First-principles data

Fe2O3 [R-3c], -3% uniaxial strain along [0001] / DFT (PBE) / net magnetization 0.4 μB/atom [measured: unstrained Fe2O3 (α (hematite), R-3c): saturation moment per atom 0.002 μB (in a saturating field, along perpendicular to [111], weak ferromagnetic moment of canted antiferromagnet)]
Ta4Nb3C7 [R-3m], +3% biaxial strain in the (0001) plane / DFT (PBEsol) / lattice parameter along the a axis 3.236 Å / lattice parameter c 52.71 Å / mass density 11.32 g/cm³ / avg. NN distance r<sub>NN</sub> 2.242 Å / minimum first-shell coordination distance d<sub>min</sub> of C 2.229 Å / maximum distance from C to its first-shell neighbors 2.268 Å